When Nb2Mn4Al3C3 (niobium manganese aluminum carbide) (space group C2/c, #15) is calculated with DFT (r2SCAN), the nearest neighbours (Mn–C) is 1.96 Å, the nearest neighbours (Nb–C) is 2.18 Å and the nearest neighbours (Al–Al) is 2.58 Å.